We ran transition-state theory on rev-vdW-DF2//r2SCAN+rVV10 on the reaction [C2H3O2]* + WCl5 → Cl* + [C2H3O2]WCl4 at a full inhibitor layer of acetic acid (bound by AcOH + NH2* → C2H3O2* + NH3; 4.3 per nm²) on amorphous Si$_3$N$_4$ with 4.3 NH$_2$ and 4.3 NH per 100 Å² of surface (1.16 nm² supercell, gas pressure 10 Pa) (remark: not checked against measurements; its edge-sharing tetrahedra may be unusually reactive; one patch of a glass that a learned potential made; the slab has a lower form; with estimated vibrations) and found that its k$_B$ T² d ln k/dT for the reaction from the adsorbed state at 400 °C is 1.28 eV, its log10 of the first-order rate constant for reaction of the adsorbed species, in s⁻¹, at 400 °C is 3.6 and its log10 of the reactive uptake coefficient at 400 °C is -7.8. When the reaction O-H* + Al(iBu)3 → O-Al(iBu)2* + isobutane (Al(iBu)3 = triisobutylaluminium) on a-SiO$_2$ slab with 4.1 surface OH per nm² (1.45 nm² supercell, gas pressure 10 Pa) is calculated with transition-state theory on optB88-vdW//r2SCAN+rVV10 (remark: r2SCAN+rVV10 missed its lab check on sticking probabilities; one patch of a glass that a learned potential made; the adsorbed and transition states count from slightly different forms of the surface; the reference surface relaxed to a lower form; the slab has a lower form), the k$_B$ T² d ln k/dT for the reaction from the adsorbed state at 250 °C is 0.33 eV and the log10 of the first-order rate constant for reaction of the adsorbed species, in s⁻¹, at 250 °C is 8.5. We ran transition-state theory on optB88-vdW//r2SCAN+rVV10 on the reaction HfI4 → HfI3* + I* on bare ruthenium(0001) (1.01 nm² supercell, gas pressure 10 Pa) (remark: r2SCAN+rVV10 missed its lab check on sticking probabilities; other bonds change too) and found that its k$_B$ T² d ln k/dT for the reaction from the adsorbed state at 250 °C is 0.04 eV, its log10 of the first-order rate constant for reaction of the adsorbed species, in s⁻¹, at 250 °C is 11.8, its log10(k$_{rev}$/s⁻¹) at 250 °C is 11.7 and its log10 of the forward rate per site in s⁻¹ at 250 °C, ignoring the reverse reaction is 3.9. We ran transition-state theory on r2SCAN+rVV10 on the reaction [C4H9O3P]H* + MoOCl4 → [C4H9O3P]MoOCl3* + HCl at a full inhibitor layer of butylphosphonic acid (bound by BuPO3H2 → PC4H10O3* + ½ H2; 5.6 per nm²), less one molecule per cell, on pristine TiN(100) (1.78 nm² supercell, gas pressure 10 Pa) (remark: not checked against measurements; each molecule is taken to wait as the bound ion; the adsorbed precursor is ionized, so this holds only at about one per cell; with estimated vibrations) and found that its k$_B$ T² d ln k/dT for the reaction from the adsorbed state at 400 °C is 0.95 eV, its log10 of the frequency factor for reaction of the adsorbed molecule in s⁻¹ at 400 °C is 10.9 and its log10 of the first-order rate constant for reaction of the adsorbed species, in s⁻¹, at 400 °C is 3.8. We ran transition-state theory on rev-vdW-DF2//r2SCAN+rVV10 on the reaction O-H* + MoOCl4 → O-MoOCl3* + HCl at a full inhibitor layer of aniline (bound by aniline + OH* → C6H6N* + H2O; 4.5 per nm²) on a-Al$_2$O$_3$ slab with 7.2 surface OH per nm² (1.11 nm² supercell, gas pressure 10 Pa) (remark: not checked against measurements; from a constrained structure, not a true saddle; one patch of a glass that a learned potential made; the adsorbed precursor is ionized, so this holds only at about one per cell; the slab has a lower form; with estimated vibrations) and found that its k$_B$ T² d ln k/dT for the reaction from the adsorbed state at 400 °C is 3.34 eV and its log10 of the first-order rate constant for reaction of the adsorbed species, in s⁻¹, at 400 °C is -13.0.